compound; space group; functional; result
Gd3 N1 O1 Se2; C2/m; r2SCAN; "hole effective mass along b 0.94 m_0; hole effective mass at 10 degrees from the crystallographic a direction 1.9 m_0; hole effective mass mh* at 10° from the (001) normal 3.9 m_0"
HoP3O9; Cc; r2SCAN; "hole band mass in a direction inclined at 7° to [001] 4.6 m_0; mh* (7° from a*) 8.1 m_0; hole effective mass along b 21 m_0"
Cl4 Fr1 Li3; Cmcm; r2SCAN; "mh* along c 0.97 m_0; effective hole mass parallel to a 1.2 m_0"
Ag2 Cr3 S8 Ta1; R-3m; r2SCAN; "hole effective mass mh* in the (001) plane 0.75 m_0; mh* along c 0.26 m_0"
KBSe3; Cc; r2SCAN+rVV10; "hole effective mass at 9 degrees from the crystallographic a direction 0.75 m_0; hole effective mass along b 0.98 m_0; hole effective mass mh* at 9° from the (001) normal 2.8 m_0"
Al1 O8 V1 W2; P2/c; r2SCAN+U; "hole eff. mass (21° from [101]) 2.6 m_0; hole effective mass at 21 degrees from the crystallographic a direction 11 m_0"
SrLaAuTe2S; Cmcm; r2SCAN+rVV10; "effective hole mass parallel to a 0.47 m_0; hole effective mass along b 0.65 m_0; mh* along c 1.5 m_0"
K5O2Cl; I4/mcm; r2SCAN; hole effective mass mh* in the (001) plane 7.3 m_0
Ba2 Rb3 Te6 U1; C2/m; r2SCAN+rVV10; "effective hole mass parallel to a 1.3 m_0; hole effective mass along b 1.9 m_0; hole effective mass mh* normal to the (001) plane 11 m_0"
Cl5 Rb1 Sr1 Zn1; C2/c; r2SCAN+rVV10; "hole eff. mass (14° from [101]) 5.4 m_0; hole eff. mass (9° from [10−1]) 7.5 m_0; hole effective mass along b 14 m_0"
Cl8 Cr1 Cu2 K1; P-1; r2SCAN+U+rVV10; effective hole mass parallel to a 1.6 m_0
Br6 In1 Na2 V1; P1; r2SCAN+U+rVV10; "hole eff. mass (22° from [1−10]) 1.2 m_0; hole eff. mass (14° from [011]) 3.3 m_0; hole eff. mass (15° from [11−1]) 5.0 m_0"
NaYAt4; P2/m; r2SCAN+rVV10; "hole effective mass along b 0.47 m_0; effective hole mass parallel to a 1.8 m_0; mh* along c 16 m_0"
C17H12Cl2N2O2Pb; P-1; r2SCAN+rVV10; "mh* (8° from a*) 3.4 m_0; hole band mass in a direction inclined at 7° to [001] 14 m_0; hole effective mass at 6° from the b axis 30 m_0"
Cs3RbMg2Br8; P-3m1; r2SCAN+rVV10; "hole effective mass mh* in the (001) plane 31 m_0; mh* along c 46 m_0"
Bi3Se4Br; C2/m; r2SCAN+rVV10; "hole effective mass along b 0.74 m_0; mh* (13° from a*) 1.1 m_0; hole band mass in a direction inclined at 13° to [001] 2.6 m_0"
Bi1 Br6 In1 Tl2; R3; r2SCAN+rVV10; "hole effective mass mh* in the (001) plane 0.63 m_0; mh* along c 0.89 m_0"
Al1 F9 Sc2; P-3m1; r2SCAN; "hole effective mass mh* in the (001) plane 3.8 m_0; mh* along c 4.0 m_0"
Ge1 Hf1 Se3; Pnma; r2SCAN+rVV10; "hole effective mass along b 0.69 m_0; effective hole mass parallel to a 2.2 m_0; mh* along c 5.4 m_0"
Br1 Cu1 I1 O2 Pb2; Cm; r2SCAN+rVV10; "hole effective mass at 4 degrees from the crystallographic a direction 0.53 m_0; hole effective mass along b 1.2 m_0; hole effective mass mh* at 4° from the (001) normal 1.9 m_0"
F6 Ru1 Sr1; P-1; r2SCAN; "hole effective mass at 18° from the b axis 27 m_0; hole effective mass mh* at 21° from the (001) normal 41 m_0"
Ag1 Cl3; R-3m; r2SCAN+rVV10; "hole effective mass mh* in the (001) plane 1.8 m_0; mh* along c 0.98 m_0"
Cd1 Cl5 K2 Na1; Cmc21; r2SCAN+rVV10; "effective hole mass parallel to a 3.1 m_0; mh* along c 28 m_0; hole effective mass along b 46 m_0"
F2 H6 N2 Pb1; C2/m; r2SCAN+rVV10; "mh* (6° from a*) 0.80 m_0; hole band mass in a direction inclined at 6° to [001] 2.2 m_0; hole effective mass along b 4.6 m_0"